First-principles data

Formula; Symmetry; Method; Result
Cs2UW3O12; P2/m; r²SCAN+U; "states at the Fermi level per eV per atom of its element (U 6d) 0.011; states at the Fermi level per eV per atom of its element (U 5f) 0.40; states at the Fermi level per eV per atom of its element (W 5d) 0.23; states at the Fermi level per eV per atom of its element (O 2p) 0.015"
Sc₂ZrGa₉; P4/mmm; r²SCAN; "states at the Fermi level per eV per atom of its element (Sc 3d) 0.44; states at the Fermi level per eV per atom of its element (Zr 4d) 0.55; states at the Fermi level per eV per atom of its element (Ga 4s) 0.11; states at the Fermi level per eV per atom of its element (Ga 4p) 0.20"
SmAuIn; P-62m; r²SCAN; "states at the Fermi level per eV per atom of its element (Sm 5d) 0.62; states at the Fermi level per eV per atom of its element (Au 5d) 0.058; states at the Fermi level per eV per atom of its element (In 5s) 0.020; states at the Fermi level per eV per atom of its element (In 5p) 0.33"
Ni₄As; I4/m; r²SCAN; "states at the Fermi level per eV per atom of its element (Ni 3d) 0.97; states at the Fermi level per eV per atom of its element (As 4s) 0.11; states at the Fermi level per eV per atom of its element (As 4p) 0.27"
SrCaSi₄; I4̄m2; r²SCAN; "states at the Fermi level per eV per atom of its element (Sr 4d) 0.20; states at the Fermi level per eV per atom of its element (Ca 3d) 0.17; states at the Fermi level per eV per atom of its element (Si 3p) 0.21"
Ta5Al3; C2/m; r²SCAN; "states at the Fermi level per eV per atom of its element (Ta 5d) 0.72; states at the Fermi level per eV per atom of its element (Al 3p) 0.13"
Hf₃Nb₂Ge₃; P6₃/mcm; r²SCAN; "states at the Fermi level per eV per atom of its element (Hf 5d) 0.69; states at the Fermi level per eV per atom of its element (Nb 4d) 0.88; states at the Fermi level per eV per atom of its element (Ge 4s) 0.014; states at the Fermi level per eV per atom of its element (Ge 4p) 0.065"
LaAu₅Ge₂; Immm; r²SCAN; "states at the Fermi level per eV per atom of its element (La 5d) 0.58; states at the Fermi level per eV per atom of its element (La 4f) 0.10; states at the Fermi level per eV per atom of its element (Au 5d) 0.097; states at the Fermi level per eV per atom of its element (Ge 4s) 0.053; states at the Fermi level per eV per atom of its element (Ge 4p) 0.40"
U₃Au₃Sn₄; I4̄3d; r²SCAN; "states at the Fermi level per eV per atom of its element (U 6d) 0.39; states at the Fermi level per eV per atom of its element (U 5f) 0.90; states at the Fermi level per eV per atom of its element (Au 5d) 0.070; states at the Fermi level per eV per atom of its element (Sn 5s) 0.031; states at the Fermi level per eV per atom of its element (Sn 5p) 0.36"
HfZr₃Ge₂C₂; P3m1; r²SCAN; "states at the Fermi level per eV per atom of its element (Hf 5d) 0.45; states at the Fermi level per eV per atom of its element (Zr 4d) 0.60; states at the Fermi level per eV per atom of its element (Ge 4s) 0.012; states at the Fermi level per eV per atom of its element (Ge 4p) 0.26; states at the Fermi level per eV per atom of its element (C 2p) 0.052"
BaSnSb₂; I4/mcm; r²SCAN+rVV10; "states at the Fermi level per eV per atom of its element (Ba 5d) 0.052; states at the Fermi level per eV per atom of its element (Sn 5s) 0.054; states at the Fermi level per eV per atom of its element (Sn 5p) 0.037; states at the Fermi level per eV per atom of its element (Sb 5s) 0.006; states at the Fermi level per eV per atom of its element (Sb 5p) 0.21"
CuAg₃Zn₁₂; P4/mmm; r²SCAN; "states at the Fermi level per eV per atom of its element (Cu 3d) 0.075; states at the Fermi level per eV per atom of its element (Ag 4d) 0.050; states at the Fermi level per eV per atom of its element (Zn 3d) 0.006"
HfTa₂Fe₃; P4/mmm; r²SCAN; "states at the Fermi level per eV per atom of its element (Hf 5d) 0.49; states at the Fermi level per eV per atom of its element (Ta 5d) 0.46; states at the Fermi level per eV per atom of its element (Fe 3d) 0.43"
Ba₇Bi₂SbO₂; I4/mmm; r²SCAN+rVV10; "states at the Fermi level per eV per atom of its element (Ba 5d) 0.58; states at the Fermi level per eV per atom of its element (Bi 6s) 0.006; states at the Fermi level per eV per atom of its element (Bi 6p) 0.078; states at the Fermi level per eV per atom of its element (Sb 5s) 0.011; states at the Fermi level per eV per atom of its element (Sb 5p) 0.066; states at the Fermi level per eV per atom of its element (O 2p) 0.008"
Nb₃Al₂C; P4₁32; r²SCAN; "states at the Fermi level per eV per atom of its element (Nb 4d) 0.47; states at the Fermi level per eV per atom of its element (Al 3p) 0.083; states at the Fermi level per eV per atom of its element (C 2p) 0.063"
D024 ZrPd₃; -; r²SCAN; "states at the Fermi level per eV per atom of its element (Zr 4d) 0.27; states at the Fermi level per eV per atom of its element (Pd 4d) 0.073"
Sc₂NiSn₆; Cmmm; r²SCAN; "states at the Fermi level per eV per atom of its element (Sc 3d) 0.54; states at the Fermi level per eV per atom of its element (Ni 3d) 0.18; states at the Fermi level per eV per atom of its element (Sn 5s) 0.030; states at the Fermi level per eV per atom of its element (Sn 5p) 0.21"
NiZnGa; Pmmm; r²SCAN; "states at the Fermi level per eV per atom of its element (Ni 3d) 0.48; states at the Fermi level per eV per atom of its element (Zn 3d) 0.007; states at the Fermi level per eV per atom of its element (Ga 4s) 0.029; states at the Fermi level per eV per atom of its element (Ga 4p) 0.34"
PtAs; P3̄m1; r²SCAN; "states at the Fermi level per eV per atom of its element (Pt 5d) 0.20; states at the Fermi level per eV per atom of its element (As 4s) 0.037; states at the Fermi level per eV per atom of its element (As 4p) 0.39"
ScPt₅; C2/m; r²SCAN; "states at the Fermi level per eV per atom of its element (Sc 3d) 0.17; states at the Fermi level per eV per atom of its element (Pt 5d) 0.88"
Zr₂V₄Co₃C₃; C2/c; r²SCAN; "states at the Fermi level per eV per atom of its element (Zr 4d) 0.38; states at the Fermi level per eV per atom of its element (V 3d) 0.60; states at the Fermi level per eV per atom of its element (Co 3d) 0.40; states at the Fermi level per eV per atom of its element (C 2p) 0.063"
Ca3SiN; Pm-3m; r²SCAN; "states at the Fermi level per eV per atom of its element (Ca 3d) 0.30; states at the Fermi level per eV per atom of its element (Si 3p) 1.64; states at the Fermi level per eV per atom of its element (N 2p) 0.27"
BaY₅Ag₆; Cmmm; r²SCAN; "states at the Fermi level per eV per atom of its element (Ba 5d) 0.81; states at the Fermi level per eV per atom of its element (Y 4d) 0.89; states at the Fermi level per eV per atom of its element (Ag 4d) 0.056"
Sr₃Rh₃P; C2/m; r²SCAN; "states at the Fermi level per eV per atom of its element (Sr 4d) 0.32; states at the Fermi level per eV per atom of its element (Rh 4d) 0.47; states at the Fermi level per eV per atom of its element (P 3p) 0.24"